{"formula": "GaCd2AgSeS3", "sg": "Cm, No. 8", "xc": "GGA-PBEsol", "bulk modulus B [GPa]": 63}
{"formula": "Ag3BiSe4", "sg": "C2/m", "xc": "GAM", "mean atomic volume [Å³/atom]": 26.8}
{"formula": "intermetallic Ti3Ir2Ga3", "sg": "P-62m, No. 189", "xc": "MACE-MPA-0 (machine-learned potential)", "elastic constant C44 [GPa]": 64.88, "polycrystalline Poisson's ratio ν (Hill average)": 0.320, "longitudinal acoustic velocity (polycrystalline average) [km s⁻¹]": 4.608, "shear sound speed (polycrystalline) [km s⁻¹]": 2.373, "Debye temperature from elastic constants [K]": 315.9}
{"formula": "AlIn2N2Sb", "sg": "P3m1, No. 156", "xc": "PET-OMat-S (machine-learned potential)", "mean atomic volume [Å³/atom]": 19.4}
{"formula": "SrZnO2 (strontium zinc oxide)", "sg": "R-3m, No. 166", "xc": "r²SCAN+D4", "remark": "doubtful: it includes the strain energy of another functional's geometry", "formation energy [eV/atom]": -2.22}
{"formula": "intermetallic TaRu7", "sg": "P-6m2, No. 187", "xc": "r²SCAN", "average DOS within approximately ±0.2 eV of the Fermi level [states/eV per atom]": 0.839}
{"formula": "intermetallic TiNbCu2", "sg": "P4/mmm, No. 123", "xc": "r²SCAN+D3(BJ)", "mean atomic volume [Å³/atom]": 14.0}
{"formula": "NaCl-type SrO", "case": "+1.2% biaxial strain in the (110) plane", "measured": "unstrained SrO (Fm-3m): electronic permittivity = 3.31 (square of refractive index), refractive index = 1.87 (average index)", "xc": "GGA-PBEsol", "softest optical mode frequency at q = 0 (negative if unstable) [1/cm]": 179.0, "mean electronic dielectric constant ε∞": 3.880, "orientationally averaged refractive index in the long-wavelength limit": 1.970}
{"formula": "intermetallic LaPd2Au", "sg": "R-3m, No. 166", "xc": "HSE", "remark": "doubtful: it includes the strain energy of another functional's geometry", "formation energy [eV/atom]": -0.82}
{"formula": "intermetallic HfNbMo3", "sg": "R3m, No. 160", "xc": "OFR2", "average DOS within approximately ±0.2 eV of the Fermi level [states/eV per atom]": 0.664}
{"formula": "ZrTi2Pt3Si3", "sg": "P3m1", "case": "+2% biaxial strain in the (0001) plane", "xc": "r²SCAN", "softest optical mode frequency at q = 0 (negative if unstable) [1/cm]": 72.78, "mean electronic dielectric constant ε∞": 16.30, "orientationally averaged refractive index in the long-wavelength limit": 4.037}
{"formula": "intermetallic HfV4W", "sg": "F-43m, No. 216", "xc": "PBEsol+DMFT", "largest persistent d-electron local moment in the paramagnet [μ_B]": 0.244, "largest instantaneous d-electron local moment [μ_B]": 1.875, "mass enhancement m*/m": 1.184}